* tetragonal TiTaRuAl [#99]: PBEsol average DOS within approximately ±0.2 eV of the Fermi level 1.115 states/eV per atom, average v_F 2.501 10⁵ m/s, VRH shear modulus G 67.18 GPa, E_Hill 176.8 GPa, c11 318.4 GPa, c12 93.19 GPa
* cubic Sn5Ge3 [#215], +2.4% equibiaxial strain in (001): LDA average DOS within approximately ±0.2 eV of the Fermi level 0.075 states/eV per atom, E_strained − E_unstrained 7.782 meV per atom, mean in-plane normal stress in the tension-positive convention 1.809 GPa
* bct Sn [#139]: SCAN average DOS within approximately ±0.2 eV of the Fermi level 0.509 states/eV per atom, average v_F 15.75 10⁵ m/s
* Zr2WTaSi4 [Pm]: r2SCAN average DOS within approximately ±0.2 eV of the Fermi level 0.462 states/eV per atom